Calculated properties

With r2SCAN+rVV10, we obtain for AgZnGaS3 (space group Cm) a magnetic moment of 0.00 μB per atom.
With r2SCAN meta-GGA, we obtain for the (311) surface plane of YZrFe4 (space group F-43m) a surface energy of 1.90 J/m².
With r2SCAN meta-GGA, we obtain for Ti3C2H (space group R3m) a shear modulus of 131 GPa and a Young's modulus of 321 GPa.
Calculations on NH4CaCl3 (space group Pmc21) with HSE06 hybrid DFT yield a computed least direct gap of 6.44 eV.
With r2SCAN meta-GGA, we obtain for Ti2MoAu (space group Fm-3m) a formation energy of -0.29 eV per atom.
With r2SCAN+U, we obtain for ZnCoSi2O6 (space group C2/c) a magnetic moment of 0.00 μB per atom.
With r2SCAN meta-GGA, we obtain for Mn3Rh (space group Cmcm) a density of 7.85 g/cm³, an energy above competing phases of 20 meV/atom, a cohesive energy of 4.09 eV/atom and a states at Fermi level of 0.41 per eV per atom.
With r2SCAN+rVV10, we obtain for ordered CuTe0.75S0.25 (space group Pmn21) a formation energy of -0.09 eV per atom.
Calculations on lead(II) fluoride (space group Fm-3m) with HSE06 hybrid DFT yield a computed least direct gap of 5.86 eV. In the lab, PbF2 (Fm-3m) shows a band gap of 5.0 eV (cubic).
With HSE06 hybrid DFT, we obtain for HfSnF6 (space group Fm-3m) a computed least direct gap of 5.76 eV.
With r2SCAN meta-GGA, we obtain for AlHfN2 (space group P4/mmm) a formation energy of -1.30 eV per atom.
Calculations on Bi2Sn2Te2S3 (space group P-3m1) with HSE06 hybrid DFT yield a computed band gap of 0.41 eV.
Calculations on Cu2CoSiO5 (space group C2/m) with r2SCAN+U yield a density of 4.74 g/cm³ and an energy above competing phases of 23 meV/atom.
With r2SCAN+rVV10, we obtain for K2Ag2SnSe4 (space group P2/c) a magnetic moment of 0.00 μB per atom.
Calculations on cesium hydrogen monofluorophosphate (space group P-1) with r2SCAN meta-GGA yield a volume of 16.3 Å³ per atom.
Calculations on the (100) surface plane of Mn5Co3 (space group P4/mmm) with r2SCAN meta-GGA yield a surface energy of 2.10 J/m².
With r2SCAN+rVV10, we obtain for CsAl3(Se2O5)3(SeO3)2 (space group P-62c) a bulk modulus of 44 GPa.
Calculations on BaMg2F6 (space group P4/mmm) with AFQMC on cohesion (with the RPA's size correction) yield a cohesive energy by AFQMC of 5.057 eV per atom and a share of the cohesive energy that comes from correlation of 24 %.
Calculations on the (11-20) surface of NiAs-type MnSb (space group P63/mmc) with r2SCAN meta-GGA yield a surface energy of 0.92 J/m².
With r2SCAN meta-GGA, we obtain for Hf2Co17 (space group R-3m) a density of 9.96 g/cm³, a cohesive energy of 4.95 eV/atom and a states at Fermi level of 0.68 per eV per atom.
Calculations on Ni5O6 (space group C2/m) with HSE06 hybrid DFT yield a volume of 9.6 Å³ per atom.
With r2SCAN+U, we obtain for MnVO4 (space group Imma) a computed least direct gap of 1.76 eV.
With r2SCAN+rVV10, we obtain for the (010) surface plane of Mg3Se2S (space group Cc) an ionization energy of 6.41 eV.
With r2SCAN+rVV10, we obtain for the (10-13) surface of PF5 (space group P63/mmc) a surface energy of 0.14 J/m².